Simulation summary

The Fe(Ga)-As(N) complex in α-GaN (charge +2, spin 5/2, about Cs symmetry, nucleus: Ga with 4 N at 1.93 to 1.96 Å, 3.27 Å from the atom with the most spin, mean of 4 alike) was studied in PBEsol on HSE06 geometries (remark: a state with opposed spins is lower; not HSE06's ground state; not a gapped ground state in this method), where its CQ(⁶⁹Ga) equals -7.36 MHz and its spin density integrated over the atom's Voronoi cell equals 0.015 electrons.
Within HSE06 ΔSCF on r2SCAN+rVV10 geometries, a Cl atom (bonded to Si of the surface) of reacted SiCl4 (split into Cl3Si (on C and Si) and Cl (on Si)) on clean 4H-SiC (11-20) (adsorption density 0.93 nm⁻²) (remark: its lab check passed, but had no case like this; other products may be lower) is found to have a Cl 2p3/2 BE (vs. E_vac of the adsorbate-free surface, one-point calibration to experiment) of 204.17 eV.
The reaction NH3(g) → NH2* + H* (dissociative adsorption; NH2 goes to the In atom and H to the As atom) at two bonded surface atoms (bare In and bare As) on clean InAs(110) surface (in-plane supercell area 1.57 nm²) was studied in ωB97M-V//r2SCAN+rVV10 (remark: r2SCAN+rVV10 missed its lab check on barriers), where its activation energy from the adsorbed state equals 2.28 eV, its TS energy vs. separated reactants equals 1.12 eV and its reverse activation barrier Ea(rev) equals 0.63 eV.
Within RPBE ΔSCF on r2SCAN+rVV10 geometries, a Cl atom (bonded to Mo; Cl-Mo 2.26 Å; one of 2 alike) of intact adsorbed MoCl5 on Ir(111) with a quarter monolayer of O adsorbed at fcc hollows in a (2×2) pattern (adsorption density 0.98 nm⁻²) (remark: its lab check passed, but had no case like this; may be in another magnetic state; at best metastable, as a reacted form is lower; a bond of the surface opens) is found to have a binding energy of the Cl 2p3/2 photoemission line (zero at the Fermi level, calibrated using one measured line) of 197.48 eV.
Sn on W's site beside an adatom of H in free-standing monolayer 2H-WS2 was studied in r2SCAN+rVV10 (remark: the same atoms are lower as another defect; not checked against measurements), where its complex binding energy (neutral defects, positive if bound) equals 1.67 eV.
Within r²SCAN, the Hᵢ-V(O) complex in alpha-quartz GeO₂ in P3₁21 (charge -1, C2 symmetry, local vibrational mode: the 2nd highest of 4, a bend or wag of H across its bond to O) (remark: the structure may be metastable in r2SCAN) is found to have an ω_harm of 1090 cm^-1, a harmonic frequency with the defect's H replaced by D of 780 cm^-1 and a ¹⁸O-labelled mode wavenumber in the harmonic approximation (label replacing one ¹⁶O at 0.97 Å from the H of the defect) of 1089 cm^-1.
Within rev-vdW-DF2, the band of the O-H stretch of weakly hydrogen-bonded OH bonded to Hf and Si (one mode per cell) at the reacting site after the step Ta-O-H* + HfCl4 → Ta-O-HfCl3* + HCl (earlier: TaCl5 binds at O-H and loses Cl as HCl, then H2O replaces the grafted group's Cl with OH, releasing HCl (four times)) on α-cristobalite SiO2(101) with 4.9 single silanols per nm² (1.6 nm² cell) (remark: the product may have lower forms) is found to have a bond length averaged over the stretching bonds of 0.988 Å.
Within GGA-PBEsol, the band of the N-C stretch of CH2 bonded to C and N (the 4th highest in wavenumber of 4 such; one mode per cell) at the reacting site after the step Hf(NEtMe)4 → Hf(NEtMe)3* + NEtMe* on bare (0001) facet of β-phase Si₃N₄ (1.5 nm² per periodic cell) (remark: the product may have lower forms) is found to have a bond length averaged over the stretching bonds of 1.499 Å.
Within HSE, the Ir(Al) defect in wurtzite AlN (total magnetic moment 2 μB for q = 0 and 3 μB for q = -1) (remark: such energies were too low in their lab check) is found to have a vertical photoluminescence energy for electron capture at charge 0 of 1.37 eV, a vertical photoionization energy for electron emission from charge state -1 of 3.32 eV, a photon energy of vertical emission on hole capture at charge -1, if radiative of 2.27 eV and a vertical valence-band-to-defect transition energy, initial charge 0 of 4.23 eV.
Within harmonic transition-state theory on rev-vdW-DF2, HCOOH* → CHOH* + O* on Rh(111) already carrying 9.9 × 10¹⁴ F adatoms/cm² (slab cell with a surface area of 1.01 nm²) (remark: this method missed its lab check on clean surfaces' barriers; the barrier may be too high, as the path starts above the reactants' lowest state; only an estimate, as no saddle converged) is found to have a log10(k1/s⁻¹), forward step, T = 200 °C of -15.3, a log10(k1/s⁻¹), forward step, T = 300 °C of -10.4, a log10(k1/s⁻¹), forward step, T = 400 °C of -7.0, a log10 of the backward rate constant in site⁻¹ s⁻¹ at 300 °C and unit coverages of -2.2 and a log10 of the probability of reaction per impinging gas molecule at 300 °C, provided the layer does not block it of -15.5.
An O atom (bonded to 1 P at 1.65 Å and 1 Si at 1.67 Å with an angle of 158°; bonded to the added P; 0.1 Å into the Si from the interface) at a Si dangling bond (backed by two Si and one O) with P in place of the Si (charge 0; 0.5 Å into the Si from the interface) in a stack of Al₂O₃/Si(001) stack was studied in HSE06 ΔSCF (remark: atoms' shifts narrowly missed their lab check; one small model of the interface), where its O 1s core-level shift relative to the same atom in the defect-free structure equals 0.12 eV.
Within r2SCAN on HSE06 geometries, the Y(Zr)-Ta(Hf) complex in ordered Hf₀.₅Zr₀.₅O₂ in Pc (polar orthorhombic phase, Hf and Zr in alternate (001) planes, charge +1, spin 1/2, about C1 symmetry, nucleus: O with 2 Hf at 2.09 to 2.13 Å, 1 Zr at 2.20 Å and 1 Y at 3.02 Å, 2.7 Å from the atom with the most spin) (remark: a lower, rearranged state exists) is found to have a ¹⁷O nuclear quadrupole coupling e²Qq/h of 0.87 MHz and a spin density integrated over the atom's Voronoi cell of 0.068 electrons.